Calculated properties

Na2ZnSnSe4 (Fmm2) by SOGGA -> energy difference ΔE with respect to the I-42m arrangement having 100% dissimilar-atom pairs 17.67 meV atom⁻¹
BeTl2GeTe4 (I-42m), I-42m order with 33% unlike pairs by LAK (remark: doubtful: it includes the strain energy of another functional's geometry) -> energy difference ΔE with respect to the I-42m arrangement having 100% dissimilar-atom pairs 61.15 meV atom⁻¹